gaseous InClI⁺ (singlet, cation of: chloroiodoindium) was studied in ωB97X-D3(BJ), where its zero-point energy equals 0.054 eV. gaseous WCl4 (name: tungsten tetrachloride) was studied in ωB97X-D3(BJ), where its zero-point energy equals 0.131 eV, its lowest harmonic wavenumber equals 82 cm-1 and its highest harmonic wavenumber equals 423 cm-1. Within ωB97X-D3(BJ), gaseous PH(iPr) (name: hydrido(isopropyl)phosphorus) is found to have a zero-point energy of 2.787 eV. gaseous Ru(OAc)3⁻ (singlet, anion of: tris(acetato)ruthenium) was studied in ωB97X-D3(BJ), where its zero-point energy equals 4.223 eV. Within ωB97X-D3(BJ), gaseous AlCl3(PH3)⁺ (doublet, in loosely held pieces, cation of: trichloro(phosphine)aluminium) (remark: DFT may falsely share the charge between the ion's pieces) is found to have a zero-point energy of 0.859 eV, a lowest harmonic wavenumber of 35 cm-1 and a highest harmonic wavenumber of 2590 cm-1. Within ωB97X-D3(BJ), gaseous Re(NH2)⁺ (sextet, cation of: amidorhenium) is found to have a zero-point energy of 0.649 eV. Within ωB97X-D3(BJ), gaseous RuOI (name: iodooxoruthenium) (remark: a ground state's spin is unsure) is found to have a zero-point energy of 0.086 eV. Within ωB97X-D3(BJ), gaseous Si(NMe2)(OEt)⁺ (doublet, cation of: (dimethylamido)(ethoxo)silicon) is found to have a zero-point energy of 4.233 eV. gaseous SiFClBrI⁺ (doublet, cation of: bromochlorofluoroiodosilane) was studied in ωB97X-D3(BJ), where its zero-point energy equals 0.199 eV, its lowest harmonic wavenumber equals 88 cm-1 and its highest harmonic wavenumber equals 1003 cm-1. gaseous VMe4⁻ (triplet, anion of: tetramethylvanadium) was studied in ωB97X-D3(BJ), where its zero-point energy equals 3.685 eV. gaseous Mo(tBu)Cl5 (name: (tert-butyl)pentachloromolybdenum) was studied in ωB97X-D3(BJ) (remark: the neutral has a lower form), where its zero-point energy equals 3.540 eV. Within ωB97X-D3(BJ), gaseous Fe(chd)(CO)2 (name: dicarbonyl(1,3-cyclohexadiene)iron) (remark: a ground state's spin is unsure) is found to have a zero-point energy of 3.913 eV.